{"compound": "OH-terminated amorphous SiO2 (4.1 OH nm⁻²)", "system": "reaction O-H* + MoO2Cl2 → O-MoO2Cl* + HCl at a full inhibitor layer of hexamethyldisilazane (bound by SiMe3(NHSiMe3) + H* → SiC3H9* + SiC3H11N; 2.8 per nm²), less one molecule per cell,, 1.45 nm² cell", "method": "HSE06-D3(BJ)//r2SCAN+rVV10", "remark": "not checked against measurements; one patch of a glass that a learned potential made; the slab has a lower form", "transition-state energy referenced to the reactants at infinite separation [eV]": 0.20, "activation energy Ea referenced to the adsorbed state [eV]": 0.86, "reaction energy to the adsorbed products, relative to the separated reactants [eV]": -0.38, "reaction energy from the separated reactants to the separated products [eV]": 0.02}
{"compound": "OH-terminated amorphous HfO2 (6.7 OH nm⁻²)", "system": "reaction Ru(tmm)(CO)3 → Ru(tmm)(CO)2* + CO (Ru(tmm)(CO)3 = tricarbonyl(trimethylenemethane)ruthenium) at a full inhibitor layer of aniline (bound by aniline + OH* → C6H6N* + H2O; 4.2 per nm²), less one molecule per cell,, 1.19 nm² cell", "method": "HSE06-D3(BJ)//r2SCAN+rVV10", "remark": "not checked against measurements; from a constrained structure, not a true saddle; one patch of a glass that a learned potential made", "transition-state energy referenced to the reactants at infinite separation [eV]": 1.96, "activation energy Ea referenced to the adsorbed state [eV]": 2.49, "shift of the transition-state energy by the inhibitor, inhibited less uninhibited surface, each at its best site [eV]": 1.24}
{"compound": "bare tungsten(110)", "system": "reaction [C4H10O3Si]H* + MoCl5 → [C4H10O3Si]MoCl4* + HCl at a full inhibitor layer of butyltrihydroxysilane (bound by Si(nBu)(OH)3 → SiC4H11O3* + ½ H2; 5.4 per nm²), less one molecule per cell,, 1.48 nm² cell", "method": "r2SCAN+rVV10", "remark": "not checked against measurements; an unconfirmed saddle; the reference layer relaxed to a lower form", "transition-state energy referenced to the reactants at infinite separation [eV]": -1.65}
{"compound": "bare cobalt(0001)", "system": "reaction Ru(tmm)(CO)3 → Ru(tmm)(CO)2* + CO* (Ru(tmm)(CO)3 = tricarbonyl(trimethylenemethane)ruthenium) at a full inhibitor layer of aniline (bound by aniline → C6H6N* + ½ H2; 2.0 per nm²), 1.47 nm² cell", "method": "optB88-vdW//r2SCAN+rVV10", "remark": "not checked against measurements; the inhibitors move aside, over an unknown barrier; the top may be a constrained point on the way into the layer", "transition-state energy referenced to the reactants at infinite separation [eV]": 0.07, "shift of the transition-state energy by the inhibitor, inhibited less uninhibited surface, each at its best site [eV]": 2.29}
{"compound": "bare Ru(0001)", "system": "reaction Ru(dmbd)(CO)3 → C9H9O3Ru* + H* (by C-H scission; Ru(dmbd)(CO)3 = tricarbonyl(2,3-dimethylbutadiene)ruthenium) at a full inhibitor layer of 3-hexyne (bound by hexyne → C6H9* + ½ H2; 3.2 per nm²), 1.57 nm² cell", "method": "optB88-vdW//r2SCAN+rVV10", "remark": "not checked against measurements; the inhibitors move aside, over an unknown barrier", "transition-state energy referenced to the reactants at infinite separation [eV]": 1.55, "activation energy Ea referenced to the adsorbed state [eV]": 2.12, "shift of the transition-state energy by the inhibitor, inhibited less uninhibited surface, each at its best site [eV]": 4.42}
{"compound": "amorphous Si3N4 with 4.3 NH2 and 4.3 NH per nm²", "system": "reaction [C11H19O2]* + MoCl5 → Cl* + [C11H19O2]MoCl4 at a full inhibitor layer of 2,2,6,6-tetramethyl-3,5-heptanedione (enol) (bound by Hthd + NH2* → C11H19O2* + NH3; 1.7 per nm²), 1.16 nm² cell", "method": "rev-vdW-DF2//r2SCAN+rVV10", "remark": "not checked against measurements; a structure isn't fully relaxed; from a constrained structure, not a true saddle; its edge-sharing tetrahedra may be unusually reactive; one patch of a glass that a learned potential made; the slab has a lower form", "transition-state energy referenced to the reactants at infinite separation [eV]": 4.52}
{"compound": "bare molybdenum(110)", "system": "reaction [C4H7O]* + Ru(tmm)(CO)3 → [C4H7O]Ru(tmm)(CO)2* + CO (Ru(tmm)(CO)3 = tricarbonyl(trimethylenemethane)ruthenium) at a full inhibitor layer of butanal (bound by butanal → C4H7O* + ½ H2; 5.9 per nm²), 1.54 nm² cell", "method": "rev-vdW-DF2//r2SCAN+rVV10", "remark": "not checked against measurements; a structure isn't fully relaxed; from a constrained structure, not a true saddle", "transition-state energy referenced to the reactants at infinite separation [eV]": 4.86, "activation energy Ea referenced to the adsorbed state [eV]": 5.23}
{"compound": "Al2O3 (amorphous)", "system": "reaction Al-O + H2O → Al-OH + H-O of one molecule with one Al-O bond, at one 1.78 Å bond picked as typical, with the attacked Al bonded to 5 O, and the leaving O to 3 Al at angles of 129° and 136° to the bond", "method": "rev-vdW-DF2 on r2SCAN+rVV10 geometries", "remark": "barely checked against measurements; a learned potential made the glass; other bonds change too; probably about 0.2 eV too low, to judge by coupled cluster on molecules; the search is unsure in glasses with a metal; the attacked bond doesn't fully break; a higher saddle may lie on the way", "energy of the transition state with respect to the separated reactants (free molecule and glass) [eV]": 1.82}
{"compound": "amorphous MoO3 with 4.1 OH/nm² (model of the native oxide on Mo)", "system": "reaction O-[C6H11]* + HfCl4 → O-HfCl3* + [C6H11]Cl at a full inhibitor layer of 3-hexyne (bound by hexyne + H* → C6H11*; 2.7 per nm²), less one molecule per cell,, 1.46 nm² cell", "method": "rev-vdW-DF2//r2SCAN+rVV10", "remark": "not checked against measurements; a structure isn't fully relaxed; from a constrained structure, not a true saddle; one patch of a glass that a learned potential made", "transition-state energy referenced to the reactants at infinite separation [eV]": 1.07, "activation energy Ea referenced to the adsorbed state [eV]": 1.93}
{"compound": "amorphous WO3 with 4.1 OH/nm² (model of the native oxide on W)", "system": "reaction MoCl5 → MoCl4* + Cl* at a full inhibitor layer of bis(dimethylamino)dimethylsilane (bound by SiMe2(NMe2)2 + 2 H* → SiC4H13N* + C2H7N; 2.0 per nm²), less one molecule per cell,, 1.46 nm² cell", "method": "HSE06-D3(BJ)//r2SCAN+rVV10", "remark": "not checked against measurements; an unconfirmed saddle; one patch of a glass that a learned potential made", "transition-state energy referenced to the reactants at infinite separation [eV]": -0.83, "activation energy Ea referenced to the adsorbed state [eV]": 1.03, "shift of the transition-state energy by the inhibitor, inhibited less uninhibited surface, each at its best site [eV]": 0.12}
{"compound": "hydrogenated amorphous silicon carbonitride (SiCN:H) with 39% H (modelled as Si36N22C28H54)", "system": "reaction Si-H + HBr → Si-Br + H2 of one molecule with one Si-H bond, at one 1.47 Å bond picked as typical, with the attacked Si bonded to 1 H and 3 N, and the leaving H to 1 Si", "method": "r2SCAN+rVV10", "remark": "barely checked against measurements; the glass is a bond-switching model; probably about 0.2 eV too low, to judge by coupled cluster on molecules", "energy of the transition state with respect to the separated reactants (free molecule and glass) [eV]": 0.90, "activation energy Ea from the lowest-energy pre-reaction state at the bond [eV]": 1.43}
{"compound": "amorphous TiO2", "system": "reaction Ti-O + NH3 → Ti-NH2 + H-O of one molecule with one Ti-O bond, at one 1.92 Å bond picked as typical, with the attacked Ti bonded to 6 O, and the leaving O to 3 Ti at angles of 97° and 155° to the bond", "method": "r2SCAN+rVV10", "remark": "barely checked against measurements; a learned potential made the glass; other bonds change too; probably about 0.2 eV too low, to judge by coupled cluster on molecules; the search is unsure in glasses with a metal; the attacked bond doesn't fully break", "energy of the transition state with respect to the separated reactants (free molecule and glass) [eV]": 2.06, "activation energy Ea from the lowest-energy pre-reaction state at the bond [eV]": 0.52}